DFT results

## ferroelectric Pca2_1 Hf₀.₅Zr₀.₅O₂(001) film sandwiched between Ti-terminated TiN(111) electrodes under short-circuit conditions, 8 cation planes thick, ordered alloy, rock-salt TiN strained to fit the film, abrupt single-domain model, polarization counted from cubic fluorite, with La in place of all the outermost cations and 1/2 O removed for each outermost cation at its top interface, polarized away from the top interface, at the interface that the polarization points toward
r²SCAN+rVV10 results
remark: not checked against measurements; the film became distorted at an interface; the film reconstructed here
N_contacts/A for Zr(film)–Ti(electrode): 13.9 per nm²
minimum d(Zr–Ti) across the interface (film Zr, electrode Ti): 2.90 angstrom
mean separation of film Zr and electrode Ti atoms in contact across the interface: 3.38 angstrom